DFT results

Compound; System; Method; Remark; Result
Sr/Zr co-doped BaTiO₃ perovskite (2 Sr replacing Ba and 2 Zr replacing Ti per 8 f.u.); one quasi-random cell, stress-free, space group Cm, pseudocubic axes a ≤ b ≤ c; GGA-PBEsol; "the same calculation in r2SCAN+rVV10 missed its lab check; the cell is polar, so this may be a frozen ferroelectric's response"; "soft TO mode frequency for E ∥ a 124 1/cm; soft TO mode frequency for E ∥ b 124 1/cm; soft-mode wavenumber along c 132 1/cm; soft-mode fraction of the ionic dielectric constant along a 0.12; soft-mode share of the b-axis lattice permittivity 0.12; soft-mode fraction of the ionic dielectric tensor component ε_ion,cc 0.15"
NaCl-type MgO supercell (16 f.u.) with 1 Nb and 3 Li substituting for Mg; lowest arrangement found, stress-free, space group Fmm2, pseudocubic axes a ≤ b ≤ c; r2SCAN+rVV10; this method missed its lab check; "soft TO mode frequency for E ∥ a 264 1/cm; soft TO mode frequency for E ∥ b 236 1/cm; soft-mode wavenumber along c 236 1/cm; soft-mode fraction of the ionic dielectric constant along a 0.13; soft-mode share of the b-axis lattice permittivity 0.14; soft-mode fraction of the ionic dielectric tensor component ε_ion,cc 0.14"
perovskite SrHfO3 with 1 Cd for Sr in 8 formula units; stress-free, space group P-4m2, pseudocubic axes a ≤ b ≤ c; r2SCAN+rVV10; this method missed its lab check; "soft TO mode frequency for E ∥ a 55 1/cm; soft TO mode frequency for E ∥ b 55 1/cm; soft-mode wavenumber along c 55 1/cm; soft-mode fraction of the ionic dielectric constant along a 0.10; soft-mode share of the b-axis lattice permittivity 0.10; soft-mode fraction of the ionic dielectric tensor component ε_ion,cc 0.41"
anatase TiO2 with 1 Lu for Ti and 1 interstitial H in 16 formula units; lowest arrangement found, stress-free, space group Pm, the ideal anatase cell's axes a ≤ b; GGA-PBEsol; the same calculation in r2SCAN+rVV10 missed its lab check; "soft TO mode frequency for E ∥ a 106 1/cm; soft TO mode frequency for E ∥ b 233 1/cm; soft-mode wavenumber along c 303 1/cm; soft-mode fraction of the ionic dielectric constant along a 0.11; soft-mode share of the b-axis lattice permittivity 0.50; soft-mode fraction of the ionic dielectric tensor component ε_ion,cc 0.13"
CaO:Sr (rock salt, 1 Sr_Ca in 16 f.u.); stress-free, space group Im-3m, pseudocubic axes a ≤ b ≤ c; LDA; the same calculation in r2SCAN+rVV10 missed its lab check; "soft TO mode frequency for E ∥ a 271 1/cm; soft TO mode frequency for E ∥ b 271 1/cm; soft-mode wavenumber along c 271 1/cm; soft-mode fraction of the ionic dielectric constant along a 0.83; soft-mode share of the b-axis lattice permittivity 0.83; soft-mode fraction of the ionic dielectric tensor component ε_ion,cc 0.83"
Sr-site-substituted SrZrO₃ in the perovskite structure (1 Zn per 8 f.u.); stress-free, space group Pm, pseudocubic axes a ≤ b ≤ c; GGA-PBEsol; "the same calculation in r2SCAN+rVV10 missed its lab check; the cell is polar, so this may be a frozen ferroelectric's response; its force constants are noisier than usual"; "soft TO mode frequency for E ∥ a 95 1/cm; soft TO mode frequency for E ∥ b 194 1/cm; soft-mode wavenumber along c 200 1/cm; soft-mode fraction of the ionic dielectric constant along a 0.13; soft-mode share of the b-axis lattice permittivity 0.19; soft-mode fraction of the ionic dielectric tensor component ε_ion,cc 0.18"
Ruddlesden-Popper Sr4Ti3O10 with 1 Pb for Sr in 2 formula units; stress-free, space group P1, the ideal Ruddlesden-Popper cell's axes a ≤ b; LDA; "the same calculation in r2SCAN+rVV10 missed its lab check; the cell is polar, so this may be a frozen ferroelectric's response"; "soft TO mode frequency for E ∥ a 76 1/cm; soft TO mode frequency for E ∥ b 92 1/cm; soft-mode wavenumber along c 172 1/cm; soft-mode fraction of the ionic dielectric constant along a 0.16; soft-mode share of the b-axis lattice permittivity 0.12; soft-mode fraction of the ionic dielectric tensor component ε_ion,cc 0.18"
perovskite BaTiO₃ with 4 K for Ba and 4 Ta for Ti per 8 formula units; one quasi-random cell, stress-free, space group Cc, pseudocubic axes a ≤ b ≤ c; r2SCAN+rVV10; "this method missed its lab check; the cell is polar, so this may be a frozen ferroelectric's response"; "soft TO mode frequency for E ∥ a 105 1/cm; soft TO mode frequency for E ∥ b 138 1/cm; soft-mode wavenumber along c 138 1/cm; soft-mode fraction of the ionic dielectric constant along a 0.28; soft-mode share of the b-axis lattice permittivity 0.15; soft-mode fraction of the ionic dielectric tensor component ε_ion,cc 0.15"
rutile TiO2 with 1 Pb for Ti and 2 Ta for Ti in 16 formula units; lowest arrangement found, stress-free, space group P1, the ideal rutile cell's axes a ≤ b; LDA; "the same calculation in r2SCAN+rVV10 missed its lab check; the rutile cell can't hold a distortion that may lower it; the cell is polar, so this may be a frozen ferroelectric's response; undoped rutile TiO2 comes out much too soft"; "soft TO mode frequency for E ∥ a 32 1/cm; soft TO mode frequency for E ∥ b 32 1/cm; soft-mode wavenumber along c 51 1/cm"
perovskite BaZrO3 with 1 Ba for Zr and 1 O vacancy in 8 formula units; lowest arrangement found, stress-free, space group P1, pseudocubic axes a ≤ b ≤ c; GGA-PBEsol; "the same calculation in r2SCAN+rVV10 missed its lab check; the cell is polar, so this may be a frozen ferroelectric's response"; "soft TO mode frequency for E ∥ a 222 1/cm; soft TO mode frequency for E ∥ b 169 1/cm; soft-mode wavenumber along c 49 1/cm; soft-mode fraction of the ionic dielectric constant along a 0.11; soft-mode share of the b-axis lattice permittivity 0.13; soft-mode fraction of the ionic dielectric tensor component ε_ion,cc 0.10"
TiO₂ in the rutile structure with Ti partially replaced by La and V (1 and 1, respectively, in 16 formula units); lowest arrangement found, stress-free, space group P1, the ideal rutile cell's axes a ≤ b; LDA; "the same calculation in r2SCAN+rVV10 missed its lab check; the rutile cell is partly reconstructed; the rutile cell can't hold a distortion that may lower it; the cell is polar, so this may be a frozen ferroelectric's response; undoped rutile TiO2 comes out much too soft"; "soft TO mode frequency for E ∥ a 148 1/cm; soft TO mode frequency for E ∥ b 96 1/cm; soft-mode wavenumber along c 74 1/cm; soft-mode fraction of the ionic dielectric constant along a 0.41; soft-mode share of the b-axis lattice permittivity 0.14; soft-mode fraction of the ionic dielectric tensor component ε_ion,cc 0.11"
perovskite SrZrO3 with 1 Zn for Zr and 2 Ta for Zr in 8 formula units; lowest arrangement found, stress-free, space group P-1, pseudocubic axes a ≤ b ≤ c; LDA; the same calculation in r2SCAN+rVV10 missed its lab check; "soft TO mode frequency for E ∥ a 160 1/cm; soft TO mode frequency for E ∥ b 103 1/cm; soft-mode wavenumber along c 89 1/cm; soft-mode fraction of the ionic dielectric constant along a 0.10; soft-mode share of the b-axis lattice permittivity 0.11; soft-mode fraction of the ionic dielectric tensor component ε_ion,cc 0.09"